First-principles data

NiPd2CoFeMn3 in C2/m by BEEF-vdW -> computed energy band gap 0.00 eV